Simulation summary

Ir6WNb [P-6m2, hexagonal] (-1% uniaxial strain along [0001]) was studied in WC, where its density of states within about 0.2 eV of the Fermi level equals 0.433 states/eV per atom.

Within r2SCAN meta-GGA, Nb3AsP2 [C2, monoclinic] is found to have a volume of 16 Å³ per atom.